Calculated properties

amorphous 5:1:6 indium-gallium-zinc oxide, O atom (bonded to 3 In and 1 Zn; 3.74 Å from the defect) at an O vacancy holding two H (charge 0; as two H on metals; the missing O was bonded to 1 In and 3 Zn; nearest metals Zn at 1.9 Å, Zn at 1.9 Å, In at 2.1 Å, Zn at 2.2 Å and In at 3.6 Å) by HSE06 on r2SCAN geometries (remark: such values missed their lab check; a learned potential made the glass; the sign means little, as η is near 1) → ¹⁷O quadrupole coupling constant (C_Q) -1.77 MHz
N-decorated O vacancy near the interface of amorphous HfO₂ on amorphous In₂O₃, 0.0 Å into the amorphous HfO2 from interface 1 by HISS (remark: one site in one model; a lower structure may be missing; includes a wider rearrangement of the stack; not checked against measurements) → E_bind of N (isolated-atom reference, positive = stable against loss of the atom), same charge +2 with and without the atom 2.25 eV, E_bind of N (isolated-atom reference, positive = stable against loss of the atom), EF at the amorphous In₂O₃ VBM 6.51 eV, binding energy Eb referenced to an isolated N atom, positive for a bound state, for the Fermi level at the middle of the amorphous In₂O₃ band gap 3.55 eV
Si(110) under nitrided SiO₂, Si dangling bond (backed by three Si, a centre of the Pb family) near the interface, 1.0 Å into the Si from interface 2 by HSE06 (remark: one site in one model; this method failed its lab check) → effective electron correlation energy, U_eff, of the defect in charge state 0 0.84 eV
N-decorated O vacancy near the interface of amorphous Al₂O₃ on amorphous InGaZn₄O₇, 0.2 Å into the amorphous InGaZn4O7 from interface 2 by HISS (remark: one site in one model; the same calculation in HSE06 missed its lab check) → +2/0 trap level above the valence band edge of amorphous InGaZn₄O₇ 2.32 eV